{"formula": "tetragonal AlTi", "sg": "P4/mmm, #123", "case": "L10 structure, in tension along [001], other stresses relaxed", "xc": "DFT (r2SCAN)", "remark": "past the first instability in r2SCAN", "transverse strain along [100] at 20% tensile strain [%]": -4.4, "transverse strain along [100] at 22.5% tensile strain [%]": -4.6, "transverse strain along [100] at 25% tensile strain [%]": -4.8, "transverse strain along [100] at 27.5% tensile strain [%]": -5.0, "transverse strain along [100] at 30% tensile strain [%]": -5.2, "transverse strain along [100] at 32.5% tensile strain [%]": -5.3}
{"formula": "isolated system of one neutral chromium atom and one neutral barium atom", "case": "lowest potential curve found, separated-atom asymptote set to zero", "xc": "scalar-relativistic Hartree-Fock", "remark": "not checked against measurements", "two-body interaction energy at 0.3 Å separation [eV]": 8330.6, "two-body interaction energy at 0.35 Å separation [eV]": 5637.9, "two-body interaction energy at 0.4 Å separation [eV]": 3976.9, "two-body interaction energy at 0.45 Å separation [eV]": 2859.3, "two-body interaction energy at 0.5 Å separation [eV]": 2054.9, "two-body interaction energy at 0.6 Å separation [eV]": 1111.8}
{"formula": "an isolated pair of neutral Cl and Sn atoms", "case": "lowest electronic state found, relative to the separate atoms", "xc": "scalar-relativistic ωB97M-V", "remark": "not checked against measurements", "two-body interaction energy at 0.25 Å separation [eV]": 8926.5, "two-body interaction energy at 0.3 Å separation [eV]": 5964.4, "two-body interaction energy at 0.35 Å separation [eV]": 4073.8, "two-body interaction energy at 0.4 Å separation [eV]": 2856.6, "two-body interaction energy at 0.45 Å separation [eV]": 2070.1, "two-body interaction energy at 0.5 Å separation [eV]": 1543.3}
{"formula": "clean Si(001)-(2×1) with rebonded SB steps", "case": "reaction SiH3Cl(g) → SiH2Cl* + H* (dissociative adsorption) at two neighbouring rebonded atoms at a step's foot (bare Si and bare Si), slab model with a 4.73 nm² lateral cell", "xc": "rev-vdW-DF2//r²SCAN+rVV10", "remark": "r2SCAN+rVV10 missed its lab check on barriers; the steps were kept buckled, though a level form with spins is lower in some methods", "activation barrier relative to the adsorbed state [eV]": 0.15, "apparent barrier referenced to separated reactants [eV]": -0.31, "energetic span δE, max(E_j − E_i) with state j after state i [eV]": 0.15}
{"formula": "hydroxyl-covered (111) facet of bixbyite-structured In2O3 carrying 3.4 bridged OH groups per square nanometer, after taking up 3.4 HCl per square nanometer", "case": "periodic surface cell, 1.78 nm² in area", "xc": "r²SCAN+rVV10", "remark": "a rebuilt layer, which a real surface needn't reach; from a provisional projection", "mean Cl-In ICOHP for added chlorine bonded to 1 In [eV]": -4.19, "ICOBI_avg (Cl–In) for added Cl with 1 Cl–In bonds": 0.56}
{"formula": "underdense amorphous InGaZnO4 of density 5.53 g/cm³", "case": "O atom (bonded to 2 Ga and 1 Zn; 3.80 Å from the defect) at an O vacancy holding two H (charge +2; as one H on metal and a hydroxyl; the missing O was bonded to 2 In and 2 Zn; nearest metals In at 1.9 Å, In at 2.1 Å, Zn at 2.4 Å, Zn at 3.1 Å and Ga at 3.6 Å)", "xc": "HSE06 on r²SCAN geometries", "remark": "such values missed their lab check; a learned potential made the glass", "oxygen-17 quadrupolar coupling C_Q [MHz]": 5.35}
{"formula": "RuO4 adsorbed on hydroxylated wurtzite ZnO(10-10), with 3.0 terminal OH, 3.0 bridging OH and 3.0 H2O per nm²", "case": "coverage 0.75 per nm², intact", "xc": "r²SCAN+rVV10", "remark": "not checked against measurements", "E_ad (negative values indicate attraction to the surface) [eV]": -0.63}
{"formula": "NH2/NH-terminated β-Si3N4(0001) (6.0 NH2/nm², 6.0 NH/nm²)", "case": "etch step (*N)2(*NH)SiF + H2O(g) → (*N)2SiF(OH)···*NH2 (H2O adding across the Si-N back bond (to *NH); biaxially strained by +2%), simulation box with 1.56 nm² in-plane area", "xc": "r²SCAN+rVV10", "remark": "this method missed its lab check on barriers", "activation barrier relative to the adsorbed reactants [eV]": 1.55, "ΔE‡ measured from the separated reactants [eV]": 1.10, "reverse barrier [eV]": 0.62}
{"formula": "wurtzite AlN with Zn on 25% of the cation sites and Si on 25% of the cation sites", "case": "stress-free, one quasi-random Al24Zn12Si12N48 cell", "xc": "DFT (r2SCAN)", "remark": "not checked against measurements", "cell length a [Å]": 3.100, "c-axis lattice parameter [Å]": 5.012}
{"formula": "Pt in place of one W atom 5.1 Å below the Si-terminated tetragonal WSi2(112) surface", "xc": "rev-vdW-DF2", "remark": "this method missed its lab check on pure metals", "substitution energy of Pt for W relative to bulk Pt and bulk W [eV]": 0.96}
{"formula": "SiH4 adsorbed on bare α-MoO3(010)", "case": "coverage 0.77 per nm², intact", "xc": "ωB97M-V//r²SCAN+rVV10", "remark": "not checked against measurements; at best metastable, as a reacted form is lower in r2SCAN+rVV10", "E_ad (negative values indicate attraction to the surface) [eV]": -0.22}
{"formula": "molybdenum (111) surface with adsorbed CN", "case": "slab area 1.2 × 10⁻¹⁴ cm² per cell", "xc": "r²SCAN+rVV10//rev-vdW-DF2", "remark": "the surface itself rearranges; a forced packing, past saturation", "adsorbate formation energy, averaged over all adsorbates at 15.8/nm², with respect to CH4(g), NH3(g) and H2(g) [eV]": 2.31, "adsorbate formation energy, averaged over all adsorbates at 17.5/nm², with respect to CH4(g), NH3(g) and H2(g) [eV]": 2.60}
{"formula": "the gas-phase ligand exchange BCl3 + SiH2I2 → BCl2I + SiH2ClI", "xc": "ωB97M-V//ωB97X-D3(BJ)", "remark": "not checked against measurements", "reaction enthalpy ΔH_r (298 K) [kJ/mol]": 14.8, "ΔG_rxn (100 °C, 1 bar) [kJ/mol]": 8.4, "ΔG_rxn (200 °C, 1 bar) [kJ/mol]": 6.6, "ΔG_rxn (300 °C, 1 bar) [kJ/mol]": 4.7, "ΔG_rxn (400 °C, 1 bar) [kJ/mol]": 2.8}
{"formula": "aqueous reaction H3PO4 + Zr(OH)3(OSi(OH)3) → Si(OH)3(OP(O)(OH)2) + Zr(OH)4", "case": "undissociated solutes at 1 mol L⁻¹ in pure water, no explicit solvent molecules", "xc": "PBE0-D3(BJ)/SMD//B3LYP-D4", "remark": "checked against only a few measurements", "free-energy change ΔG from reactants to products at 25 °C [kJ/mol]": 20.3}
{"formula": "near-interface dangling-bond defect on a Si atom bonded to three O atoms, in SiO2 on (001) silicon (model 4)", "case": "a-SiO2 side of interface 1, d = 3.3 Å", "xc": "HISS", "remark": "one site in one model; its depth differs with its charge; the same calculation in HSE06 missed its lab check", "thermodynamic charge-state transition energy (+1/0) from the top of the silicon valence band [eV]": 0.96}
{"formula": "bare Ru(0001)", "case": "full inhibitor layer of phenol (bound by phenol → C6H5O* + ½ H2), 1.57 nm² cell, 2.5 molecules per nm²", "xc": "r²SCAN+rVV10", "electron work function [eV]": 3.78}